formula, system, functional, remark, "log10 of the fractional coverage of physisorbed or chemisorbed intact molecules in equilibrium with the gas at 400 °C, not counting reactions"
clean (100)-oriented TiN surface, "MoO2Cl2 adsorbed on a full inhibitor layer of iodoethane (bound by EtI → C2H5* + I*; 1.7 per nm²), less one molecule per cell,, cell footprint 1.78 nm², gas pressure set to 10 Pa", transition-state theory on rev-vdW-DF2//r2SCAN+rVV10, "not checked against measurements; its electronic state is in doubt; the inhibitors move aside, over an unknown barrier; with estimated vibrations", 0.0